When wurtzite AlN doped with In (8.33% of all cation sites), with the dopants restricted to alternating c-planes (monodomain state, Al44In4N48 cell at its equilibrium lattice parameters) is calculated with DFT-PBEsol (remark: not checked against measurements), the elastic constant C11 is 358 GPa, the elastic constant C12 is 132 GPa, the elastic constant C13 is 105 GPa, the elastic constant C33 is 348 GPa and the elastic constant C44 is 102 GPa.
When wz-ZnO with a cation-site Be concentration of 25% ((0001) growth plane, -3% biaxial strain, one quasi-random Zn36Be12O48 simulation cell, free of domain walls) is calculated with DFT-PBEsol (remark: not checked against measurements), the elastic constant C11 is 245 GPa, the elastic constant C12 is 139 GPa, the elastic constant C13 is 110 GPa, the elastic constant C33 is 265 GPa and the elastic constant C44 is 42 GPa.